[r2SCAN] a-InGaZnO₄ (cooling rate 270 K/ps), Zn atom (bonded to 3 O and 1 H; to 4 O without the defect; 1.76 Å from the defect) at an O vacancy holding one H (charge -1; as H on metal; the missing O was bonded to 1 In, 1 Ga and 2 Zn; nearest metals Zn at 1.8 Å, In at 2.0 Å, Ga at 2.2 Å, Zn at 2.3 Å and In at 3.4 Å) (remark: not checked against measurements; a learned potential made the glass; it may ionize in a larger cell; metals trap two of the electrons, and in HSE06 such forms are almost never as stable as charge +1; includes a lasting rearrangement of the glass; without the cell's charged background, about 0.2 eV higher per unit of positive charge; with the core hole its sign may differ): initial-state Zn 1s binding-energy shift (relative to its element's mean in the defect-free film) = 0.39 eV, initial-state Zn 1s binding-energy shift (relative to the same atom without the defect) = 0.05 eV